formula  symmetry  theory  electron effective mass m* [mₑ]
CrVO₂Cl₂  Pmm2  LDA+U  2.29